When a $\mathrm{P_{Te}}$ center in CaGeTe$_{2}$ in R$\bar{3}$m (1 in 14) is calculated with r2SCAN, the ΔE$_{sub}$ is 1.38 eV.
When HfMoS2TeSe in Imm2 is calculated with MS1, the density of states within about 0.4 eV of the Fermi energy is 0.546 states/eV per atom.
When Pt$_{2}$AuAg$_{8}$ (0 0 1) in C2/m (12.2 Å film) is calculated with PBEsol, the density of states within about 0.2 eV of the Fermi energy is 0.333 states/eV per atom.
We ran PET-MAD-S 1.6 (machine-learned potential) on a neutral Se vacancy (site 5 of 5) in Cd10SSe5Te4 in P1 (40-atom cell, from the pure elements) and found that its ΔE$_{f}$ is 2.78 eV.
When Si$_{7}$C$_{3}$Ge$_{4}$ in Cm is calculated with GFN1-xTB (tight binding), the density of states within about 0.4 eV of the Fermi energy is 0.054 states/eV per atom.
We ran PBEsol on RuCo$_{2}$ in Immm and found that its average volume per atom is 11.1 A^3/atom.
When Co$_{5}$InAl$_{4}$ (1 1 0) in P4/mmm (4.0 Å film) is calculated with PBEsol, the density of states within about 0.2 eV of the Fermi energy is 1.319 states/eV per atom, the spin polarization near E$_{F}$ is -60.84 % and the largest atomic spin magnetic moment is 1.359 μB.
When NbTeS in P2/m is calculated with vdW-DF3-opt2, the theoretical energy gap is 0.00 eV.
We ran HSE12 on CoCuSnBi (11$\bar{2}$0) in P3m1 (8.1 Å film) and found that its work function is 4.57 eV.
We ran r2SCAN on SrSiBi2O8 in P-3 and found that its average volume per atom is 13.8 A^3/atom.
We ran HSE06 on Cu$_{4}$Zn$_{2}$Si$_{2}$Te$_{7}$Se in P1 and found that its theoretical density is 5.600 g/cc, its average nearest-neighbour interatomic distance is 2.518 Å, its unit-cell parameter a is 7.258 Å, its unit cell dimension b is 7.259 Å, its c-axis length is 8.411 Å and its average bond length from Te to its 4 closest atoms is 2.585 Å.
We ran OFR2 on a $\mathrm{v_{Al}}^{×}$ center (next to 10 Al) in LaPdAl$_{11}$ in P$\bar{1}$ (26-atom cell, from the pure elements) (remark: doubtful: it includes the strain energy of another functional's geometry) and found that its ΔE$_{f}$ is 0.29 eV.
When P substituting for N in Nb2WCN2 in P-6m2 (1 in 8) is calculated with PET-MAD-S 1.6 (machine-learned potential), the ΔE$_{sub}$ is 2.07 eV.
We ran r²SCAN+D3(BJ) on a nanosheet of NbS$_{2}$ in R3m (2 layers) and found that its average nearest-neighbour interatomic distance is 2.474 Å, its vertical distance between the top and bottom atoms is 8.932 Å and its average spacing between adjacent layers is 5.878 Å.
We ran HSE06 on Si substituting for Ga in In2GaAlAs4 in I-42m (1 in 5) and found that its theoretical widest band gap in the vicinity of the Fermi level is 0.943 eV and its theoretical energy gap between occupied and unoccupied states is 0.000 eV.
When a $\mathrm{Ag_{Hf}}^{×}$ center (next to 9 Ag and 1 Pd) in Hf$_{2}$PdAg$_{3}$ in P4mm (24-atom cell) is calculated with r²SCAN+SOC, the density of states within about 0.4 eV of the Fermi energy is 0.386 states/eV per atom.
When the (110) surface of LaYAgAl in F-43m (7.8 Å film) is calculated with r2SCAN (remark: doubtful: the cell's symmetry or starting geometry may have kept it from a lower structure), the slab thickness d between the centres of the outermost atoms is 5.496 Å.
When H substituting for O (2-fold site) in InSeO3F in P21/m (1 in 12) is calculated with r²SCAN+D3(BJ)-ATM, the M$_{tot}$ per cell is 1 μB and the largest atomic spin magnetic moment is 0.196 μB.
We ran r2SCAN on a $\mathrm{Cl_{Se}}$ center (site 2 of 3) in La$_{3}$MnGaSe$_{7}$ in P6$_{3}$ (1 in 28) (remark: not the ground state) and found that its theoretical widest band gap in the vicinity of the Fermi level is 1.133 eV and its theoretical energy gap between occupied and unoccupied states is 0.287 eV.
We ran HSE06 on WMo$_{2}$Si$_{6}$ (0 0 1) in Fmmm (13.6 Å film) and found that its work function is 4.05 eV.
We ran PBEsol on InAl$_{2}$NP$_{2}$ (1 0 0) in Imm2 (9.4 Å film) and found that its ionization potential (IP) is 5.54 eV.
We ran r2SCAN on FePdP (1 0 0) in P4/nmm (9.0 Å film) and found that its density of states within about 0.2 eV of the Fermi energy is 0.543 states/eV per atom, its spin polarization near E$_{F}$ is -43.86 % and its largest atomic spin magnetic moment is 2.454 μB.
When IrRhPd (10$\bar{1}$0) in P$\bar{3}$m1 (4.7 Å film) is calculated with r2SCAN, the E$_{surf}$ is 2.34 J m-2.
When Ga$_{4}$AlAs$_{3}$Sb$_{2}$ (11$\bar{2}$0) in R3m (8.3 Å film) is calculated with r2SCAN, the average nearest-neighbour interatomic distance is 2.500 Å, the slab thickness d between the centres of the outermost atoms is 7.317 Å and the smallest interatomic separation is 2.424 Å.
When V$_{4}$GaPb in P4/mmm is calculated with r2SCAN, the density of states within about 0.4 eV of the Fermi energy is 0.702 states/eV per atom.
When MnP-type NiSi (0 0 1) (13.8 Å film) is calculated with vdW-DF2, the density of states within about 0.2 eV of the Fermi energy is 0.424 states/eV per atom.
When a $\mathrm{In_{Sb}}$ center in Sr$_{4}$SbP$_{2}$ in I$\bar{4}$2d (1 in 4) is calculated with SevenNet-l3i5 (machine-learned potential), the ΔE$_{sub}$ is 1.58 eV.
When I substituting for S in TiS2 in I41/amd (1 in 16) is calculated with PET-OMAD-S+D3(BJ) (machine-learned potential), the ΔE$_{sub}$ is 0.26 eV.
When a $\mathrm{S_{P}}$ center (site 2 of 3) in Al$_{7}$P$_{3}$AsSb$_{3}$ in R3m (1 in 9) is calculated with TASK (remark: doubtful), the M$_{tot}$ per cell is 0.300 μB and the largest atomic spin magnetic moment is 0.014 μB.
When a $\mathrm{W_{V}}$ center in VAl$_{2}$B$_{2}$O$_{7}$ in R32 (1 in 4) is calculated with MN15 (remark: doubtful), the theoretical widest band gap in the vicinity of the Fermi level is 3.009 eV.
When a $\mathrm{v_{Zr}}^{×}$ center (next to 4 P) in Zr$_{4}$GeP$_{2}$ in P2$_{1}$/m (28-atom cell, from the pure elements) is calculated with optB88-vdW (remark: doubtful: it includes the strain energy of another functional's geometry), the ΔE$_{f}$ is 3.02 eV.
When Hf2Te3Se3 in Pm is calculated with r²SCAN+D3(BJ) (remark: doubtful), the density of states within about 0.4 eV of the Fermi energy is 0.190 states/eV per atom.